Computed values

## Cd2ZnSe2S [Cmc21, #36]
DD-RSH-CAM with spin-orbit coupling results
theoretical bandgap: 2.5 eV

## MnBe3 [P63/mmc, #194], double counting: fixed, bands: r2scan, kelvin: 600
r2SCAN+DMFT at 600 K with a fixed double counting, paramagnetic, with an assumed rate for phonons results
DMFT resistivity at 600 K: 114 μΩ cm

## Na3SnBi2 [Pmma, #51]
r2SCAN+rVV10 results
mean atomic volume: 27 Å^3/atom

## HfTi2C3 [P-3m1]
DFT (r2SCAN) results
r2SCAN resistivity of a square wire of width 8 nm at 300 K: 42.9 μΩ cm

## ZnIn22SnO32 [R3m]
r2SCAN+rVV10, from the optical spectrum results
plasma frequency ω_p of the free electrons: 2.19 eV

## Ti4In2CN [P-3m1]
DFT (PBEsol) results
mean atomic volume: 14 Å^3/atom

## CoZn [P4/mmm], (101) surface
DFT (r2SCAN) results
specific surface energy: 1.6 J/m^2

## SrAu2Al [Pnma, #62]
DFT (r2SCAN) results
G: 24 GPa
elastic modulus: 65 GPa

## PdCu3Zn2 [P4/mmm, #123]
DFT (r2SCAN) results
formation energy from the elements: -0.2 eV per atom

## K2NaAsSeS3 [Cm]
DFT (r2SCAN) results
B_0: 19 GPa

## Cs2HgCd2Te3S [C2, #5], spin-unpolarized
DFT (r2SCAN) results
cohesive energy: 2.34 eV per atom

## NiPtSe2Br2 [P-3m1, #164]
hybrid DFT (HSE06) results
theoretical bandgap: 1.7 eV